DFT results

With PBEsol, we obtain for SnMg₂GeO₆ (space group R3) (under biaxial strain of -2% in the (112̄0) plane) a computed band gap of 2.5 eV.
Calculations on spinel MnSc₂Se₄ (uniaxial strain ∥ [001]: -3%) with r²SCAN yield a computed band gap of 0.6 eV.